{"compound": "Sn2Ge2SSe3", "space_group": "Pm", "system": "biaxially strained by +1.6% in the (001) plane", "method": "PBE0", "computed smallest direct gap [eV]": 1.976}
{"compound": "TiWZr2O8", "space_group": "Pm", "method": "DFT (LDA)", "largest spin moment on one atom [μB]": 0.002}